DFT results

Formula; Space group; Case; Method; Remark; Result
OH-terminated amorphous SiO2 (4.1 OH nm⁻²); -; "reaction O-H* + Ru(EtCp)(NC4H4) → O-Ru(EtCp)* + pyrrole (Ru(EtCp)(NC4H4) = (ethylcyclopentadienyl)(pyrrolyl)ruthenium) at a full inhibitor layer of bis(dimethylamino)dimethylsilane (bound by SiMe2(NMe2)2 + H* → SiC4H12N* + C2H7N; 2.1 per nm²), less one molecule per cell,, 10 Pa gas pressure, 1.45 nm² cell"; transition-state theory on optB88-vdW//r²SCAN+rVV10; "not checked against measurements; no saddle was found; one patch of a glass that a learned potential made; the products lie above the transition state; the reference layer relaxed to a lower form; the slab has a lower form; with estimated vibrations"; lg of the reactive collision probability at the surface at 250 °C -8.4
reduced-density amorphous InGaZnO4 (ρ = 5.53 g cm⁻³); -; "O atom (bonded to 1 In, 1 Ga and 1 Zn; 3.16 Å from the defect) at interstitial H (charge -1; as H on metal; nearest metals Zn at 1.7 Å, In at 1.9 Å, Ga at 3.1 Å, Ga at 3.4 Å and Zn at 3.4 Å)"; r2SCAN meta-GGA; "not checked against measurements; a learned potential made the glass; usually not the lowest form at this charge; without the cell's charged background, about 0.2 eV higher per unit of positive charge; with the core hole its sign may differ"; "initial-state O 1s core-level shift (CLS) from the mean O binding energy in the defect-free film -0.14 eV; initial-state O 1s core-level shift (CLS) from the same atom's binding energy in the pristine structure -0.06 eV"
pristine TiN(100); -; ordered monolayer of the sulfonic acid C12H26O3S (R-SO3H → RSO3* + ½ H2, R = dodecyl), surface density 3.2 molecules per nm², 2 in each cell; BEEF-vdW on rev-vdW-DF2 geometries; not checked against measurements; "energy change per molecule on reaction of the gas with the uncoated surface (negative if energy is released) -3.28 eV; substrate workfunction (WF) before SAM deposition 3.14 eV"
Ru(0001), with a quarter layer of O in hcp hollows (2×2); -; N atom (bonded to N) of intact adsorbed N2, coverage 0.99 per nm²; r²SCAN ΔSCF on r²SCAN+rVV10 geometries; not checked against measurements; "N 1s binding energy plus the adsorbate-free surface's work function, minus the same level's binding energy for N bonded to N in gas-phase N2 -5.86 eV; initial-state N 1s CLS vs N bonded to N in N2(g), with the adsorbate-free surface work function Φ added 0.22 eV; final-state part of ΔBE(N 1s) vs. N bonded to N in N2(g) (work function Φ of the adsorbate-free surface added) -6.08 eV"
monoclinic HfO2; P21/c; N on O's site next to Si on Hf's site, in its lowest form at each charge; HSE06 hybrid DFT; "the supercell may bias an open shell's anisotropy; a charge isn't stable at this strain; not checked against measurements"; "CTL (+3/+2) referenced to the valence band edge, cell volume changed hydrostatically by -1.5% 2.238 eV; CTL (+3/+2) referenced to the valence band edge, +2% in-plane biaxial strain on (001) 2.273 eV; ε(+3/+2) − E_VBM under [100] uniaxial stress at +1% strain 2.224 eV"
fluorinated β-Ga2O3(010), with 2.9 terminal F and 8.7 bridging F per nm²; -; etch step *GaF3 + HCl(g) → *GaF3-Cl + H (on 1 O) (HCl splitting its H-Cl bond), simulation box with 1.37 nm² in-plane area; rev-vdW-DF2//r²SCAN+rVV10; "not checked against measurements; other bonds change too; the product isn't quite the equation's; the surface is metastable, as it has a lower form"; reverse barrier 1.59 eV
S at the Σ3 (112)[1-10] symmetric tilt grain boundary (coherent twin) in bcc Mo; -; substituting for Mo, 8.22 solute atoms per nm²; LAK + Landauer transport; "the same calculation in r2SCAN missed its lab check on pure metals' clean boundaries; the solute changed the boundary's structure; may not be converged"; "solute-induced increase in specific grain boundary resistance 0.597 fΩ m²; RA 1.27 fΩ m²; average electron reflection coefficient 59.5 %; Landauer conductance per unit cross-sectional area 0.4672 ×10¹⁵ S/m²"
beta-trisilicon tetranitride; -; C–C defect pair (C_N–C_Si), charge 0, spin 1/2, on the N site with 3 Si at a mean 1.73 Å, about Cs symmetry, nucleus: Si with 4 N at 1.72 to 1.77 Å, 4.03 Å from the atom with the most spin, mean of 2 alike; HSE06 hybrid DFT; the isotropic part lacks core polarization; "²⁹Si HFC A_xx (principal value of smallest magnitude) -3.24 MHz; ²⁹Si hyperfine parameter A_2 (principal values ordered by magnitude) -3.37 MHz; largest-magnitude principal value of the ²⁹Si hyperfine tensor -5.25 MHz"
wurtzite aluminium nitride; P6_3mc; Cr incorporated on the Al sublattice (Cr_Al); r2SCAN meta-GGA; -; "d_NN(Cr–N) at q = -2 2.10 Å; displacement of Cr from the lattice site in charge state -2 0.12 Å"
diamond cubic Si; Fd-3m; As on Si's site next to In on Si's site, charge 0, atom: Si with 3 Si at 2.34 to 2.37 Å and 1 As at 2.39 Å, 2.4 Å from the defect; PBEsol ΔSCF on r²SCAN geometries; "such values missed their lab check; one k-point can split like atoms by about 0.3 eV; the frozen core may make Si's shifts 10 to 20% too large"; Si 2p core-level shift relative to the perfect crystal 0.40 eV
the gas-phase silylation Cu(iPr-amd) + SiH4 → Cu(SiH3) + HiPr-amd; -; HiPr-amd: N,N'-diisopropylacetamidine, iPr-amd: N,N'-diisopropylacetamidinate; ωB97M-V//ωB97X-D3(BJ); not checked against measurements; ΔH‡(298 K) relative to separated reactants on the singlet surface -1.4 kJ/mol
TaB2; P6/mmm; H trapped at a vacancy of Ta; r2SCAN meta-GGA; "not checked against measurements; the real crystal is probably full of vacancies, unlike this ideal one"; "log₁₀ c_v for 50% H trapping at 100 °C (c_v in vacancies per host atom) -16.3; log₁₀ c_v for 50% H trapping at 400 °C (c_v in vacancies per host atom) -9.5; log₁₀ c_v for 50% H trapping at 800 °C (c_v in vacancies per host atom) -6.4"
Cu_i in amorphous HfSiO4; -; q = +1 e, averaged over the simulation cells; DD-PBE0 on r²SCAN geometries; "not checked against measurements; a learned potential made the glass"; activation barrier for moving 10 Å from the ground-state site 1.03 eV
single manganese atom substituted into the copper lattice 3.7 Å beneath the (110) face; -; -; rev-vdW-DF2; this method missed its lab check on pure metals; E_f(Mn_Cu) referenced to a free Mn atom and solid Cu -3.38 eV
zinc-blende gallium monoarsenide; -; C interstitial (C_i), charge +1, spin 1/2, about C2v symmetry, nucleus: Ga with 4 As at 2.44 to 2.45 Å, 6.21 Å from the atom with the most spin, mean of 2 alike; PBEsol on HSE06 geometries; the isotropic part lacks core polarization; "Fermi contact term for ⁶⁹Ga 14.3 MHz; dipolar hyperfine coupling T(⁶⁹Ga) (A∥ = A_iso + 2T) 0.60 MHz"
gaseous WBr3; -; name: tungsten tribromide; ωB97M-V without VV10//ωB97X-D3(BJ); not checked against measurements; mean static electronic polarisability 15.9 Å³
Pd; Fm-3m; N trapped at a vacancy, vacancies in equilibrium, under 1 bar of N2, if no compound forms; RPBE on rescaled r²SCAN geometries; "not checked against measurements; run without spin, though r2SCAN would give the crystal moments"; "log10 of the nitrogen solubility (atoms per host atom) at 100 °C -35.4; log10 of the nitrogen solubility (atoms per host atom) at 400 °C -21.2; log10 of the nitrogen solubility (atoms per host atom) at 800 °C -14.6"
amorphous oxide with a metal composition of In:Ga:Zn = 2:1:1; -; O atom (bonded to 1 Ga and 3 Zn at 1.88 to 2.09 Å), defect-free quenched configuration #3; HSE06 on r²SCAN geometries; "such values missed their lab check; a learned potential made the glass"; ¹⁷O quadrupolar coupling constant C_Q 3.79 MHz
an isolated pair of neutral Al and Pt atoms; -; lowest electronic state found, relative to the separate atoms; scalar-relativistic r²SCAN; "not checked against measurements; lacks spin-orbit coupling, which matters here"; "E_int at R = 1.5 Å 7.506 eV; E_int at R = 1.6 Å 2.714 eV; E_int at R = 1.8 Å -2.294 eV; E_int at R = 2 Å -4.053 eV"